First-principles data

SnMgAsP (Cc, #9) (temperature: 600, bands: hse06, carriers: electrons, doping: 19) was studied in phonons at Γ and the response to a field (r2SCAN+rVV10), where its static relative permittivity supplied to AMSET equals 11.3 and its effective polar optical phonon energy equals 37 meV.